Simulation summary

Ca4InO5 (space group I4/m); r²SCAN; total magnetic moment per atom 0.00 μ_B/atom
CuSbTe2 (space group P3m1); r2SCAN+rVV10; total magnetic moment per atom 0.00 μ_B/atom